Simulation summary

Within PBEsol, SrPbSO6 (P312) (on the lattice of CaPbSO6) is found to have a calculated energy gap of 1.69 eV.